Simulation summary

At the r²SCAN+rVV10//rev-vdW-DF2 level, the reaction N2H4* + Cl* → NH2NH* + HCl* on Mo(321) (remark: the same calculation in rev-vdW-DF2 missed its lab check; only an estimate, as no saddle converged) shows an E$_a$ relative to separately adsorbed reactants of 2.21 eV.
According to optB88-vdW//rev-vdW-DF2, cyclo[C(CHC)CHCHCHCHCH]* + O* → cyclo[C(CHC)CHCCHCHCH]* + OH* on Ru(0001) (remark: the same calculation in rev-vdW-DF2 missed its lab check) has an E$_a$ relative to separately adsorbed reactants of 1.85 eV.